Simulation summary

We ran HSE06 on La<sub>5</sub>Y<sub>3</sub>O<sub>12</sub> [#156] and found that its cell volume per atom is 15 Å^3/atom.
We ran r2SCAN on a dilute Cu dopant in Nb<sub>8</sub>W<sub>7</sub>Si<sub>3</sub>B<sub>6</sub> [#140] and found that its volume change per Cu solute atom is 0.2 Å^3.
When NaHoGe2Te4 [Pm] is calculated with r²SCAN+rVV10, the cell volume per atom is 29 Å^3/atom.
We ran r²SCAN+rVV10 on BiZn<sub>3</sub>O<sub>3</sub>F<sub>5</sub> [#31] and found that its net magnetic moment μ is 0.0 Bohr magnetons per atom.